Computed values

At the BEEF-vdW level, MgCd₄Te₂S₃ (Cm, #8) shows a MgCd₄Te₅–MgCd₄S₅ mixing energy (Imm2 endmembers as reference) of 34.94 meV per atom.